Simulation summary

- lead-doped SnO2 (space group P42/mnm) with 4.17% of the tin substituted (1.1×10²¹ dopant atoms/cm³), periodic charge-neutral doping, pristine r2SCAN lattice constants, SOC not included: r2SCAN (remark: the same calculation in HSE06 missed its lab check) calculated Δ(E_C − E_V) on doping for the host-like band edges -0.114 eV
- t-ZrO2 (101) slab in vacuum (P42/nmc, 3 cation layers), indexed with a = 3.6 Å, b = 3.6 Å, c = 5.2 Å, no adsorbates: r²SCAN+rVV10 (remark: not checked against measurements) average bond length d_avg in cation layer 1 from the surface (mean of both sides of the slab) 2.163 angstrom, average bond length d_avg in cation layer 2 from the surface (mean of both sides of the slab) 2.164 angstrom
- GaSn3Zr5 in P63/mcm, No. 193, DFT-r2SCAN optimised crystal structure: LAK ρλ along the a axis at constant λ 33.9 ×10⁻¹⁶ Ω m², (ρ₀λ)_c, constant mean free path 12.7 ×10⁻¹⁶ Ω m², ρλ product (constant mean free path, from the direction-averaged conductivity) 21.8 ×10⁻¹⁶ Ω m²
- tetragonal ZrO2 (P42/nmc) whose cation sites are 3.12% La and 3.12% Al and whose O sites are 1.56% vacant for charge compensation, zero pressure, one Zr30LaAlO63 SQS: LDA (remark: not checked against measurements) mean high-frequency relative permittivity 5.50
- an extra Mo atom in amorphous Si2N2O, charge +1, mean over cells: PBEsol on r²SCAN geometries (remark: not checked against measurements; a learned potential made the glass; the guest binds to a flaw of the glass in some cells; an electronic state is unsure) activation barrier for moving 10 Å from the ground-state site 3.19 eV
- non-crystalline In–Ga–Zn oxide with [In]:[Ga]:[Zn] = 5:1:6, In atom (bonded to 6 O; 2.59 Å from the defect) at an O vacancy holding two H (charge +2; as one H on metal and a hydroxyl; the missing O was bonded to 2 In and 1 Ga; nearest metals Ga at 1.7 Å, In at 2.1 Å, Zn at 3.2 Å, In at 3.3 Å and Zn at 3.4 Å): r2SCAN (remark: not checked against measurements; a learned potential made the glass; without the cell's charged background, about 0.2 eV higher per unit of positive charge; with the core hole its sign may differ) initial-state In 1s core-level binding energy shift relative to the In average in the defect-free film -0.02 eV, In 1s binding energy shift in the initial-state approximation, relative to the same atom without the defect 0.20 eV
- C in Fd-3m, No. 227, F_{C}, charge state +1, free-carrier scattering neglected: HSE06 (partly with r²SCAN force constants) + T-matrix and Boltzmann transport (remark: the same calculation in r2SCAN missed its lab check on dopants that give free carriers; from a small supercell, whose images affect the defect strongly) threshold defect concentration (10% decrease in lattice thermal conductivity κ_lat, 300 K) 1.5e+18 cm^-3, threshold defect concentration (50% decrease in lattice thermal conductivity κ_lat, 300 K) 2.2e+19 cm^-3
- aq. reaction producing H2SO4 + Si(OH)3(OCH2SiH3) from S(O)2(OH)(OOH) + Si(OH)3(CH2SiH3), in pure water, 1 M undissociated molecules, continuum solvation only: ωB97M-V/SMD//B3LYP-D4 (remark: checked against only a few measurements) ΔG of reaction (25 °C) -329.1 kJ mol⁻¹, electronic energy of reaction -334.0 kJ mol⁻¹
- reaction Rh(Me-amd)(CO)2(g) + N2H4(g) → Rh(s) + 4 HCN(g) + 2 CO(g) + 9/2 H2(g), Me-amd: N,N'-dimethylacetamidinate: ωB97M-V with measured sublimation enthalpies (remark: this method missed its lab check) 298 K reaction enthalpy 4.61 eV
- amorphous SiO2 with 4.1 OH per nm², band of the O-H stretch of weakly hydrogen-bonded OH bonded to Si (one mode per cell) at the reacting site after the step O-H* + Si2Cl6 → O-Si(SiCl3)Cl2* + HCl (SiCl3 = trichlorosilyl), 1.5 nm² cell: r²SCAN+rVV10 (remark: such values missed their lab check in r2SCAN+rVV10; one small patch, and a learned potential made the glass; the product may have lower forms) vibrational frequency in the harmonic approximation 3712 1/cm, harmonic band position after H → D exchange 2704 1/cm
- surface step IrF6* + H* → IrF5* + HF* on the (111) face of iridium: harmonic transition-state theory on optB88-vdW//rev-vdW-DF2 (remark: the same calculation in rev-vdW-DF2 missed its lab check on barriers; the saddle is only one stage's, and another may be higher; DFT didn't follow the whole path) log10 of the forward reaction rate per site in s⁻¹ at unit coverages and 200 °C 3.1, log10 of the forward reaction rate per site in s⁻¹ at unit coverages and 300 °C 4.7, log10 of the forward reaction rate per site in s⁻¹ at unit coverages and 400 °C 5.9, log10 of the backward rate constant in site⁻¹ s⁻¹ at 300 °C and unit coverages -1.8
- clean TiN(100) surface, reaction MeSH → SMe* + H* (by S-H scission, on the surface's metal atoms; MeSH = methanethiol), 1.16 nm² supercell, gas pressure 10 Pa: transition-state theory on r²SCAN+rVV10 (remark: this method missed its lab check on sticking probabilities; a structure isn't fully relaxed) Arrhenius activation energy for reaction from the adsorbed state (250 °C) 0.46 eV, lg(A/s⁻¹) for the forward reaction of the adsorbed reactant, T = 250 °C 12.5, common logarithm of the forward reaction rate coefficient (per second, from the adsorbed state) at 250 °C 8.1, common logarithm of the rate coefficient for the reverse process (per second) at 250 °C 4.0, log10 of the reactive sticking probability at 250 °C -1.3
- monoclinic P21/c HfO2, pinned to the (001) surface mesh of the polar phase at +3% biaxial strain, own lowest-energy film orientation: PBEsol (remark: not checked against measurements) energy difference from the polar Pca2_1 film, E − E_film(Pca2_1) -127.6 meV per formula unit
- an adatom of O on the Se face on free-standing monolayer MoSSe (Janus 2H): HSE06 (remark: such values missed their lab check) (0/-) acceptor level above the valence band 2.48 eV, (0/-) acceptor level below the conduction band -0.37 eV, vacuum-referenced (0/-1) charge transition level -3.59 eV
- amorphous Al2O3 surface bearing 7.2 OH groups per nm², reaction O-H* + EtI → O-C2H5* + HI (EtI = iodoethane), 1.11 nm² supercell: optB88-vdW//r²SCAN+rVV10 (remark: r2SCAN+rVV10 missed its lab check on barriers; one patch of a glass that a learned potential made; other bonds change too; the slab has a lower form) transition-state energy relative to the adsorbed state 0.89 eV, energy of the transition state with respect to the separated reactants 0.13 eV, largest barrier from a minimum on the path itself 0.92 eV
- CoSi2 in Fm-3m, interstitial Ge: r2SCAN (remark: not checked against measurements; a lower, disordered structure isn't counted; it pushes an atom of Co off its site) dissolution energy of Ge, referenced to bulk Ge 2.05 eV
- β-Si3N4(0001) with surface densities of 6.0 nm⁻² for NH2 and 6.0 nm⁻² for NH, cell's unreacted N-H bonds (21, held in place) around the step N-H* + HfCp(NMe2)3 → N-Hf(C5H5)(NMe2)2* + HNMe2, cell area 1.5 nm²: PBEsol Born charges (remark: not checked against measurements; the product may have lower forms; rough, from few k-points) total stretching-mode intensity I_IR after the reaction step (surface-normal field) 189 km/mol
- surface step CH3C(C)C(C)CH2* + O* → CH2C(C)C(C)CH2* + OH* on the (10-15) face of ruthenium: harmonic transition-state theory on r²SCAN+rVV10//rev-vdW-DF2 (remark: the same calculation in rev-vdW-DF2 missed its lab check on barriers) log10 of the forward reaction rate per site in s⁻¹ at unit coverages and 200 °C -1.1, log10 of the forward reaction rate per site in s⁻¹ at unit coverages and 300 °C 1.3, log10 of the forward reaction rate per site in s⁻¹ at unit coverages and 400 °C 3.0, log10 of the backward rate constant in site⁻¹ s⁻¹ at 300 °C and unit coverages 2.7
- homogeneous gas reaction in which HfF4 and Al(CH3)2Cl swap ligands to yield HfClF3 and Al(CH3)2F: ωB97M-V//ωB97X-D3(BJ) (remark: not checked against measurements) Δ_rH(298 K) -1.2 kJ mol⁻¹, Gibbs free energy change for the reaction at 100 °C and 1 bar -6.3 kJ mol⁻¹, Gibbs free energy change for the reaction at 200 °C and 1 bar -7.5 kJ mol⁻¹, Gibbs free energy change for the reaction at 300 °C and 1 bar -8.8 kJ mol⁻¹, Gibbs free energy change for the reaction at 400 °C and 1 bar -10.0 kJ mol⁻¹
- gas-phase dissociative ionization e⁻ + ZnMe2(py) → ZnMe2 + pyridine⁺ + 2 e⁻, py: pyridine: B2GP-PLYP-D3(BJ)//ωB97X-D3(BJ) (remark: not checked against measurements) E_th (thermochemical, 0 K) 9.53 eV
- polar orthorhombic (space group No. 29) Hf0.5Zr0.5O2 co-substituted with Gd (6.25% of cation sites) and Ce (3.12% of cation sites) plus compensating O-site vacancies (1.56% of O sites), σ = 0, Zr15Hf14Gd2CeO63 SQS (one configuration), homogeneous P reversal through P4_2/nmc: LDA (remark: the same calculation in r2SCAN+rVV10 missed its lab check; real films switch at far lower fields) intrinsic coercive field from the maximum slope of the switching path, forward 8.9 MV/cm, intrinsic coercive field for backward switching, from the steepest slope of the energy path 4.8 MV/cm
- aqueous conversion of [Fe(C2H4O7P2)(H2O)4]²⁻ (octahedral, quintet, ligand bound by 2 phosphoryl O, protonated at alcohol O) to [Fe(C2H5O7P2)(OH)(H2O)]²⁻ (tetrahedral, quintet, ligand bound by 2 phosphoryl O, protonated at alcohol O and phosphoryl O), balanced by liquid water; ligand, in any protonation state: 1-hydroxyethane-1,1-diphosphonate: LC-ωPBE-D3(BJ)/SMD//B3LYP-D4 with no outer waters (remark: not checked against measurements) standard Gibbs free energy change at 25 °C -7.9 kJ mol⁻¹
- gas-phase electron-impact dissociative ionization e + Zn(NH2)2 → Zn(NH2)⁺ + NH2 + 2e: B2GP-PLYP-D3(BJ)//ωB97X-D3(BJ) (remark: not checked against measurements) E_th (thermochemical, 0 K) 11.55 eV
- elementary step AlBr2* + * → AlBr* + Br* on Mo(111): RPBE//rev-vdW-DF2 reaction barrier measured from the adsorbed reactant 0.05 eV
- AgLi2Sn in F-43m, No. 216, DFT-r2SCAN optimised crystal structure: LAK ρ₀λ product (constant mean free path approximation) 12.2 ×10⁻¹⁶ Ω m²
- SiGe (F-43m) at 6.25% In occupancy of the Si site (1.5×10²¹ In atoms per cm³), ordered alloy, periodically repeated neutral dopants, lattice constants fixed at the undoped r2SCAN values, no SOC: HSE06 on r²SCAN geometries (remark: this method missed its lab check) hole optical mass from rigid-band filling of the pure host to the same carrier concentration 0.349 m₀, rigid-band unscreened plasma energy of the pristine host at equal hole density 2.41 eV
- diamond cubic Si, Co_{Si}, charge -1, spin 1, about Cs symmetry, nucleus: Co with 4 Si at 2.31 to 2.33 Å, part of the defect and with the most spin: HSE06 (remark: transition-metal guests' couplings missed their lab check; the orbital term is left out, and may be large) ⁵⁹Co isotropic hyperfine parameter a -73.0 MHz, ⁵⁹Co dipolar hyperfine term A_dip (A_∥ = A_iso + 2A_dip) -29.8 MHz
- a single Co adatom on bare β-Mo2N(001): transition-state theory on r²SCAN+rVV10 with rev-vdW-DF2's prefactor (remark: this method missed its lab check on barriers; the slab's magnetism may be an artefact) hopping rate per path in the easiest direction at 25 °C 0.019 s⁻¹, hopping rate per path in the easiest direction at 100 °C 14 s⁻¹, hopping rate per path in the easiest direction at 250 °C 25000 s⁻¹, hopping rate per path in the easiest direction at 400 °C 1.6e+06 s⁻¹
- amorphous InGaZnO4, O atom (bonded to 1 Ga and 2 Zn; 3.40 Å from the defect) at an O vacancy holding one H (charge +1; as H on metal; the missing O was bonded to 1 Ga and 2 Zn; nearest metals Zn at 1.8 Å, Zn at 2.6 Å, Ga at 3.5 Å, Zn at 3.6 Å and Zn at 3.6 Å): r2SCAN (remark: such values missed their lab check; a learned potential made the glass; includes a lasting rearrangement of the glass) ¹⁷O QCC (C_Q) 4.33 MHz, quadrupolar asymmetry 0.38
- O3 adsorbate on a clean bixbyite In2O3(111) slab, molecular adsorption, coverage 0.56 nm⁻²: HSE06-D3//r²SCAN+rVV10 (remark: at best metastable, as a reacted form is lower in r2SCAN+rVV10) energy of adsorption, negative when adsorption is favorable -0.96 eV
- bare (111) face of copper, pyrrole adsorbed, 0.88 nm² supercell: transition-state theory on r²SCAN+rVV10 E_a(molecular desorption, 250 °C) in the Arrhenius rate law 0.80 eV, log10 of the pre-exponential for desorption of the adsorbed molecule without reaction, in s⁻¹, at 250 °C 15.9, base-10 logarithm of the rate constant for desorption of the intact molecule in s⁻¹ at 150 °C 6.4, base-10 logarithm of the rate constant for desorption of the intact molecule in s⁻¹ at 250 °C 8.3, base-10 logarithm of the rate constant for desorption of the intact molecule in s⁻¹ at 350 °C 9.5, base-10 logarithm of the rate constant for desorption of the intact molecule in s⁻¹ at 450 °C 10.3
- gaseous YClI, name: chloroiodoyttrium: ωB97M-V//ωB97X-D3(BJ) (remark: not checked against measurements) IP_ad 6.52 eV